Computed values

With SCAN, we obtain for orthorhombic AgAlTeSe (#24) an energy of mixing from AgAlTe2 and AgAlSe2 in the I-42d structure of 15.04 meV/atom.